formula & system & method & remark & shortest Ru-Mo contact [Å] & shortest Ru-Ru contact [Å] & net Bader charge of the Ru solute atom [e] & expansion normal to the boundary relative to the clean boundary [Å] \\
\hline
Ru at the Σ3 (112) coherent twin (symmetric tilt about [1$\bar{1}$0]) in bcc Mo & substitutional at Mo site, 8.22 solute atoms/nm² & r2SCAN meta-GGA & the solute changed the boundary's structure & 2.61 & 2.73 & -0.64 & -0.12 \\